Computed values

We ran MS1 on YNbN2 [P63/mmc] (remark: doubtful: it includes the strain energy of another functional's geometry) and found that its ΔH$_{f}$ is -1.48 eV/atom.
We ran DFT (LDA) on BaCaZn [P4/mmm, tetragonal] and found that its ΔH$_{f}$ is -0.03 eV/atom.
When MgAuO$_{2}$ [Cmmm, orthorhombic] is calculated with DFT-HSE06 (remark: doubtful: it includes the strain energy of another functional's geometry), the ΔH$_{f}$ is -1.35 eV/atom.
When Ga$_{7}$N$_{3}$SbAs$_{3}$ [R3, rhombohedral] is calculated with DFT-HSE06, the ΔH$_{f}$ is -0.23 eV/atom.
We ran OFR2 on Ni3Si4 [R-3m] (remark: doubtful: it includes the strain energy of another functional's geometry) and found that its ΔH$_{f}$ is -0.40 eV/atom.
We ran DFT-HSE06 on Mo6Ag [Fmmm] (remark: doubtful: it includes the strain energy of another functional's geometry) and found that its ΔH$_{f}$ is 0.17 eV/atom.
When a sheet of Nb3Te2 [I4/mmm] (1 layer) is calculated with rev-vdW-DF2, the ΔH$_{f}$ is -0.27 eV/atom.
We ran DFT (LDA) on YCuP [I4$_{1}$md, tetragonal] (remark: doubtful: it includes the strain energy of another functional's geometry) and found that its ΔH$_{f}$ is -1.11 eV/atom.
We ran DFT-PBEsol on Sr2Pd2In3 [C2/m] and found that its ΔH$_{f}$ is -0.61 eV/atom.
We ran DFT-HSE06 on Fe5Ag2Pt2Ni [Pmm2] (remark: doubtful: it includes the strain energy of another functional's geometry) and found that its ΔH$_{f}$ is -0.11 eV/atom.
We ran AM05 on Nb$_{2}$MoSiGe [Pmc2$_{1}$, orthorhombic] and found that its ΔH$_{f}$ is -0.51 eV/atom.
We ran PET-OMat-S (machine-learned potential) on Fe4PdNi7 [P-1] and found that its ΔH$_{f}$ is -0.03 eV/atom.
We ran DFT-PBEsol on Cu4MnTe3Se [Cm] and found that its ΔH$_{f}$ is -0.08 eV/atom.
When FrHPo [Amm2] is calculated with DFT-r2SCAN, the ΔH$_{f}$ is -0.58 eV/atom.
When CaAuAl [P$\bar{6}$2m, hexagonal] is calculated with DFT-PBEsol, the ΔH$_{f}$ is -0.67 eV/atom.
When Mn$_{2}$Ga$_{5}$ [P4/mbm, tetragonal] is calculated with SevenNet-l3i5 (machine-learned potential), the ΔH$_{f}$ is -0.15 eV/atom.